| compound | space group | case | theory | remark | formation energy [eV] |
|---|---|---|---|---|---|
| Ru2CuAl3 | P4/mmm | neutral Al_Cu, relative to the pure elements, supercell of 24 atoms | r2SCAN meta-GGA | - | 0.33 |
| ordered W0.25Mo0.75S0.5Te1.5 | Cm | neutral V_Te (site 3 of 6), relative to the pure elements, supercell of 24 atoms | SCAN+rVV10 | doubtful: it includes the strain energy of another functional's geometry | 2.98 |
| TiV4Mo3 | P4/mmm | neutral Ti-on-V antisite, 32-atom cell, from the pure elements | rMS-RPBEl | doubtful: it includes the strain energy of another functional's geometry | 0.24 |
| ordered Ge0.125Si0.875 | R3m | neutral V_Si (site 7 of 14), Ge-rich environment, 48 atoms per supercell | r2SCAN meta-GGA | doubtful: a label or description may not fit the structure that was computed | 3.17 |
| Ti2Pt2SSe7 | P3m1 | neutral S-on-Se antisite (site 2 of 7), 36-atom cell, from the pure elements | rVV10 | - | -0.43 |
| La2Sc2Ge2N | I4/mmm | neutral Sc vacancy, 35-atom cell, from the pure elements | HSE06 hybrid DFT | doubtful: it includes the strain energy of another functional's geometry | 2.70 |
| Zr2Ir | I4/mcm | neutral Ir_i, Zr-rich environment, 24 atoms per supercell | PET-OMAD-S (machine-learned potential) | - | 2.29 |
| InGa3Al4Se8 | P3m1 | neutral Ga vacancy (site 3 of 3), 48-atom cell, from the pure elements | HSE06+D3(BJ) | doubtful: it includes the strain energy of another functional's geometry | 2.41 |